Computed values

Ba2Pd6SbP in R-3m / r²SCAN / ε_2^inter(0.5 eV): 39 / ε_2^inter(0.75 eV): 31 / ε_2^inter(1 eV): 15 / ε_2^inter(1.25 eV): 13 / ε_2^inter(1.5 eV): 14 / ε_2^inter(2 eV): 15
CaPdAs in Pnma / r²SCAN / density of states at the Fermi energy: 0.47 per eV per atom
BaCuInP2 in C2/m / r²SCAN / electron DOS mass m_de: 0.59 mₑ / N_c at 300 K: 1.1e+19 cm⁻³ / energy difference between the first and second conduction bands: 0.13 eV / m_h: 0.60 mₑ / density of states effective mass of holes: 1.2 mₑ / VB effective density of states at 300 K: 3.5e+19 cm⁻³
Sr2HfTiO6 in Fm-3m / r²SCAN / Ti–O nearest-neighbor distance: 1.95 Å / Hf–O nearest-neighbor distance: 2.06 Å / Sr–O nearest-neighbor distance: 2.84 Å
CaMgNi2Ge2 in P-3m1 / r²SCAN / germanium electric field gradient (V_zz): 3.24 ×10²¹ V/m² / EFG asymmetry parameter η at the Ge site: 0.00 / absolute value of the nuclear quadrupole coupling constant of germanium: 15.4 MHz / position of the highest-frequency peak in the germanium NQR spectrum: 2.56 MHz
K3NaOs2O9 in P63/mmc / HSE / maximum magnitude of the atomic-sphere moment μ(Os): 0.36 μB / maximum magnitude of the atomic-sphere moment μ(O): 0.15 μB
Sc3Ru3Ge2Si in P-62m / r²SCAN / 3d-projected local density of states at the Fermi level per eV per scandium atom: 0.23 / 4d-projected local density of states at the Fermi level per eV per ruthenium atom: 0.32 / 4s-projected local density of states at the Fermi level per eV per germanium atom: 0.007 / 4p-projected local density of states at the Fermi level per eV per germanium atom: 0.16 / 3p-projected local density of states at the Fermi level per eV per silicon atom: 0.051
Fr2KYBr6 in Fm-3m / r2SCAN+rVV10 / Y–Br nearest-neighbor distance: 2.77 Å / K–Br nearest-neighbor distance: 3.06 Å / Fr–Br nearest-neighbor distance: 4.13 Å